Within PBEsol on HSE06 geometries, interstitial H in diamond cubic Si (Fd-3m) (charge 0, spin 1/2, about D3d symmetry, nucleus: Si with 4 Si at 2.35 to 2.36 Å, 5.69 Å from the atom with the most spin, mean of 6 alike) (remark: this charge is never the stable one; probably depends on the cell's size; the isotropic part lacks core polarization) is found to have a ²⁹Si isotropic hf coupling (Axx + Ayy + Azz)/3 of -25.7 MHz and an anisotropic part b of the silicon-29 hyperfine interaction (where A∥ = a + 2b) of -0.68 MHz.
Within HSE06, O incorporated on the C sublattice paired with H in an interstitial position (O_C–H_i) in 4H-carborundum (P6_3mc, hexagonal) (4H polytype, charge 0, spin 1/2, on the quasi-cubic site of C, about C1 symmetry, nucleus: Si with 1 H at 1.55 Å and 3 C at 1.86 to 1.90 Å, 3.29 Å from the atom with the most spin) (remark: this charge is never the stable one; the isotropic part lacks core polarization) is found to have a ²⁹Si isotropic hf coupling (Axx + Ayy + Azz)/3 of -242 MHz and an anisotropic part b of the silicon-29 hyperfine interaction (where A∥ = a + 2b) of -23.1 MHz.
Within DD-PBE0 on HSE06 geometries, C incorporated on the O sublattice paired with Ge incorporated on the Si sublattice (CO–GeSi) in alpha-quartz silicon dioxide (charge 0, spin 1, about C1 symmetry, nucleus: Si with 3 O at 1.60 to 1.62 Å and 1 C at 1.79 Å, 1.79 Å from the atom with the most spin) (remark: the isotropic part lacks core polarization) is found to have a ²⁹Si isotropic hf coupling (Axx + Ayy + Azz)/3 of 27.6 MHz and an anisotropic part b of the silicon-29 hyperfine interaction (where A∥ = a + 2b) of -1.74 MHz.
Al on Si's site next to interstitial H in β-Si3N4 (P63/m) (charge -1, spin 1/2, about Cs symmetry, nucleus: Si with 4 N at 1.70 to 1.75 Å, 3.0 Å from the atom with the most spin, mean of 2 alike) was studied in PBEsol on HSE06 geometries (remark: this charge is never the stable one; the isotropic part lacks core polarization), where its ²⁹Si isotropic hf coupling (Axx + Ayy + Azz)/3 equals 1.24 MHz and its anisotropic part b of the silicon-29 hyperfine interaction (where A∥ = a + 2b) equals -0.68 MHz.